LaNiRhGaP (space group P4/nmm) / r2SCAN meta-GGA / quadrupole coupling size (Ni): 6.29 MHz / highest NQR line (Ni): 3.14 MHz / field gradient Vzz (Rh): -4.90 ×10²¹ V/m² / field gradient's asymmetry (Rh): 0.00 / field gradient Vzz (Ga): -2.12 ×10²¹ V/m² / field gradient's asymmetry (Ga): 0.00
ZrRu2RhB (space group P4/mmm) / r2SCAN meta-GGA / quadrupole coupling size (Ru): 74.9 MHz / highest NQR line (Ru): 20.3 MHz / field gradient Vzz (Rh): -3.10 ×10²¹ V/m² / field gradient's asymmetry (Rh): 0.00 / field gradient Vzz (B): 0.13 ×10²¹ V/m² / field gradient's asymmetry (B): 0.00